| compound | symmetry | theory | remark | computed band gap [eV] |
|---|---|---|---|---|
| RhCrSbO6 | P4_2nm, tetragonal | hybrid DFT (HSE06) | - | 1.32 |
| Ga5ZnZr6 | Immm, orthorhombic | DFT (r2SCAN) | - | 0.00 |
| AuCsS | Cmcm, orthorhombic | GW (G₀W₀@r2SCAN) | - | 3.44 |
| NpBe2Si2 | P4/nmm | DFT (r2SCAN) | - | 0.00 |
| sodium bismuth fluoride (NaBiF4) | P4/mmm, tetragonal | hybrid DFT (HSE06) | - | 5.09 |
| Ba3Ag2Zn2Sb4 | P-3m1 | r2SCAN+rVV10 | - | 0.00 |
| TmEr3Na4Se8 | R-3m, rhombohedral | hybrid DFT (HSE06) | 4f levels left out | 2.67 |
| NaCdIn2(PO4)3 | C2/c | hybrid DFT (HSE06) | - | 5.11 |